HSE06 run on Pt2CuGa (space group P4/mmm) finished: calculated band gap = 0.0 eV